{"compound": "rhombohedral K3 Mn2 O8", "space_group": "R-3m, rhombohedral", "system": "point defect Vac_Mn^0, 26-atom cell", "method": "mBEEF", "mean density of states in a window of roughly ±0.4 eV centred on EF [states/eV per atom]": 0.357, "spin polarisation in the vicinity of the Fermi level [%]": 23.53, "total spin magnetic moment of the cell [μB]": 6.762, "maximum spin magnetic moment on a single atom [μB]": 1.396}
{"compound": "tetragonal Ag8 Pd1", "space_group": "I4/mmm, tetragonal", "system": "(110) slab, 12.1 Å film", "method": "r2SCAN", "mean density of states in a window of roughly ±0.2 eV centred on EF [states/eV per atom]": 0.229}
{"compound": "hexagonal Al3 Cr1 Ge2 La3", "space_group": "P-62m, hexagonal", "system": "(10-10) slab, 18.6 Å film", "method": "SevenNet-l3i5 (machine-learned potential)", "surface formation energy [J/m2]": 0.76}
{"compound": "cubic Ni3 Sb1", "space_group": "Pm-3m, cubic", "system": "(111) slab, 4.2 Å film", "method": "MACE-MPA-0 (machine-learned potential)", "surface formation energy [J/m2]": 1.10}